amorphous indium-zinc oxide (1:5 In:Zn), Zn atom (with a share of the trapped electrons; neighbours O at 1.97, 2.04 and 2.16 Å; nearest metal In at 2.61 Å; 3.68 Å from the defect) at an O vacancy holding one H (charge -1; as H on metal; the missing O was bonded to 2 In and 2 Zn; nearest metals Zn at 1.8 Å, In at 2.3 Å, In at 2.4 Å, Zn at 2.7 Å and Zn at 3.6 Å) / r2SCAN meta-GGA (remark: a learned potential made the glass; it may ionize in a larger cell; metals trap two of the electrons, and in HSE06 such forms are almost never as stable as charge +1) / s-electron gain inside the atomic sphere vs. the same atom with no defect 0.08
amorphous In-Ga-Zn oxide (In:Ga:Zn = 3:2:1), In atom (with a share of the trapped electrons; neighbours O at 2.13, 2.19, 2.21, 2.28 and 2.41 Å; nearest metal Ga at 2.63 Å; 1.92 Å from the defect) at an O vacancy (charge 0; the missing O was bonded to 1 In and 2 Ga; nearest metals Ga at 1.5 Å, In at 1.9 Å, Ga at 2.2 Å, Ga at 3.4 Å and Ga at 3.5 Å) / r2SCAN meta-GGA (remark: a learned potential made the glass) / s-electron gain inside the atomic sphere vs. the same atom with no defect 0.07
amorphous Ga-Zn oxide (Ga:Zn = 1:2), Zn atom (with a share of the trapped electrons; neighbours O at 1.97, 2.09 and 2.10 Å; nearest metal Zn at 2.43 Å; 1.48 Å from the defect) at an O vacancy with one H 2.6 Å away (charge -1; as H on metal; the missing O was bonded to 4 Zn; the metals nearest to the vacant site are Zn at 1.5 Å, Zn at 1.6 Å, Zn at 1.8 Å, Zn at 2.1 Å and Zn at 3.5 Å) / r2SCAN meta-GGA (remark: a learned potential made the glass; metals trap two of the electrons, and in HSE06 such forms are almost never as stable as charge +1) / s-electron gain inside the atomic sphere vs. the same atom with no defect 0.07
non-crystalline In–Ga–Zn oxide with [In]:[Ga]:[Zn] = 5:1:3, In atom (with a share of the trapped electrons; neighbours O at 2.08, 2.12, 2.17 and 2.59 Å; nearest metal In at 3.03 Å; 1.7 Å from the defect) at an O vacancy (charge 0; the missing O was bonded to 2 In, 1 Ga and 1 Zn; nearest metals In at 1.7 Å, In at 1.9 Å, Zn at 2.6 Å, Ga at 3.2 Å and Ga at 3.3 Å) / r2SCAN meta-GGA (remark: a learned potential made the glass) / s-electron gain inside the atomic sphere vs. the same atom with no defect 0.09